Calculations on the reaction AlMe3 → C3H8Al* + H* (by C-H scission, with the H going to the surface's N; AlMe3 = trimethylaluminium) on clean TiN (100) facet (surface cell area 1.16 nm²) with RPBE//r²SCAN+rVV10 (remark: r2SCAN+rVV10 missed its lab check on barriers) yield an activation barrier (from the adsorbed state) of 1.55 eV and a transition-state energy (relative to the separated reactants) of 1.05 eV.

With rev-vdW-DF2//r²SCAN+rVV10, we obtain for the reaction H2O → OH* + H* (dissociative adsorption) on (0001) face of ruthenium with 0.25 monolayer of atomic oxygen in a (2×2) superstructure on threefold hcp sites (1.01 nm² supercell) (remark: r2SCAN+rVV10 missed its lab check on barriers) an activation barrier (from the adsorbed state) of 0.72 eV, a transition-state energy (relative to the separated reactants) of -0.12 eV and a reverse barrier of 0.01 eV.